Calculated properties

1. Ge3SnS2Se2 (Cmmm): r²SCAN ΔE_f -0.2 eV/atom
2. Lu4Te3SeS3 (C2): vdW-DF-cx volume 26 Å³/atom
3. WNi4Al3 (I4/mmm): RPA@r2SCAN ΔE_f -0.3 eV/atom
4. intermetallic Ta2W2Ag (I4/mmm), on the lattice of Ta2W2Ru: optB86b-vdW density of states within about 0.2 eV of the Fermi energy 0.788 states/eV per atom
5. scandium niobium oxide ScNbO4 (Cmc2_1): r²SCAN (remark: doubtful) electron effective mass m* 1.56 mₑ
6. α-GeTe, +1% uniaxial strain along [1-100], other dimensions held: r²SCAN frequency of the lowest Γ-point optical mode (negative values denote imaginary frequencies) 101.2 cm⁻¹
7. CaTiCu2Ge (I-4m2): optB88-vdW volume 18 Å³/atom
8. magnesium silver gallium selenide MgAgGaSe3 (Cm): PBEsol volume 25 Å³/atom
9. barium calcium fluoride BaCaF2 (R-3m), +1.6% uniaxial strain along [11-20]: r²SCAN (remark: without LO-TO splitting) highest optical phonon frequency at Γ 312 cm⁻¹
10. silver indium sulfide AgIn5S8 (P-42m): HSE06 calculated minimum vertical band gap 1.889 eV
11. intermetallic CdPdAu6 (I4/mmm), at 2 GPa: PET-OMat-S (machine-learned potential) (remark: without LO-TO splitting) highest optical phonon frequency at Γ 153 cm⁻¹
12. RbCdSbBr3Cl3 (P1), +1.6% uniaxial strain along [100]: PBEsol (remark: without LO-TO splitting) highest optical phonon frequency at Γ 224 cm⁻¹
13. K2AlH5 (P4/mmm): HSE06 calculated energy band gap 3.3 eV
14. SnBiTlHgBr4 (Cm): HSEsol calculated energy band gap 1.3 eV
15. intermetallic Mg4RhAg (P4/mmm): WC ΔE_f -0.3 eV/atom
16. MnPb2 (I4/mcm), +4.5% shear strain between [110] and [001]: r²SCAN frequency of the lowest Γ-point optical mode (negative values denote imaginary frequencies) 45.90 cm⁻¹
17. intermetallic Hf4VRu (P4/mmm): SevenNet-0 (machine-learned potential) (remark: not the ground state; without LO-TO splitting) highest optical phonon frequency at Γ 188 cm⁻¹
18. hafnium ruthenium iodide HfRuI6 (P-31m), +1.5% biaxial strain in the (0001) plane, other dimensions held: r2SCAN+D3(BJ) E(ε) − E(0) 1.194 meV per atom, average in-plane normal stress (+ tensile, − compressive) 0.319 GPa
19. Ti3SnO8 (P-43m), on the lattice of Zr3SnO8: PBEsol (remark: without LO-TO splitting) highest optical phonon frequency at Γ 647 cm⁻¹
20. yttrium silver oxide YAgO2 (C2/m): B1WC calculated minimum vertical band gap 4.388 eV
21. magnesium zinc oxide MgZnO2 (R3m), -0.5% biaxial strain in the (0001) plane: PBEsol volume 12 Å³/atom
22. sodium yttrium bismuth oxide Na2YBiO4 (P2/m), at 2.5 GPa: WC calculated minimum vertical band gap 2.394 eV
23. Ti2AlN (P63/mmc), +0.5% biaxial strain in the (0001) plane: HSE06 frequency of the lowest Γ-point optical mode (negative values denote imaginary frequencies) 110.4 cm⁻¹
24. intermetallic Ta2CrFe (Fm-3m), +3% biaxial strain in the (001) plane: PBEsol volume 15 Å³/atom